Calculated properties

Nb5 Zr2 (space group No. 166) / DFT-r2SCAN / electronic DOS in a window of about ±0.2 eV centered on the Fermi energy 1.550 states/eV per atom
Ag1 Rh2 Sn1 (space group No. 225) / r2SCAN-L / calculated band gap Eg 0.00 eV
O1 P2 Zr2 (space group No. 12), -1% biaxial strain in the (100) plane / DFT-PBEsol / electronic DOS in a window of about ±0.2 eV centered on the Fermi energy 0.176 states/eV per atom / total energy per atom referenced to zero strain 2.698 meV per atom / average in-plane normal stress (+ tensile, − compressive) -2.409 GPa
Be1 Pb1 Sb2 (space group No. 122) / PET-OMAD-S (machine-learned potential) / G_Hill 21.05 GPa / VRH Young's modulus 54.85 GPa / elastic stiffness coefficient c11 64.46 GPa / elastic stiffness coefficient c12 38.40 GPa / elastic stiffness coefficient c13 36.71 GPa / elastic stiffness coefficient c33 65.51 GPa
Ca4 Ga2 Ni1 Pt3 (space group No. 8) / DFT-HSE06 / electronic DOS in a window of about ±0.4 eV centered on the Fermi energy 0.361 states/eV per atom / formation energy referenced to the Immm phases of Ca2Ni2Ga and Ca2Pt2Ga -6.099 meV per atom
Fe3 Si2 W1 (space group No. 123) / HSE12 / electronic DOS in a window of about ±0.2 eV centered on the Fermi energy 0.237 states/eV per atom
Rb2NaP (space group P63/mmc), -1.5% biaxial strain in the (0001) plane / DFT (LDA) / softest optical mode frequency at q = 0 (negative if unstable) 53.28 cm^-1
Hf2 Sn1 Zn2 (space group No. 65) / DFT-HSE06 / softest optical mode frequency at q = 0 (negative if unstable) 80.89 cm^-1
Ag1 Au2 Ba1 Ga1 (space group No. 119) / HSE12 / calculated band gap Eg 0.00 eV
S1 Se5 Te2 W4 (space group No. 1) / HSE06+D3(BJ) (remark: doubtful) / electron effective mass m* 0.40 m0
LiInTe2 (space group P-3m1), -0.75% uniaxial strain along [11-20] / DFT (LDA) / cell volume per atom 25.1 Å³ per atom
N4 Nb2 Ta1 Ti1 (space group No. 99), on the lattice of HfTaNb2N4 / DFT-PBEsol / calculated band gap Eg 0.00 eV